Li2PdIn (F-43m)
functional: GGA-PBEsol
elastic modulus C44: 43.68 GPa
Poisson's ratio (Voigt–Reuss–Hill average): 0.352

Al4SeS3Cl4 (#156)
functional: rVV10
elastic modulus C44: 5.10 GPa
maximum zone-centre phonon frequency ω_max of the modelled cell: 550.3 1/cm
mixing enthalpy with respect to P3m1 AlSCl and P3m1 AlSeCl: 2.249 meV per atom
Poisson's ratio (Voigt–Reuss–Hill average): 0.286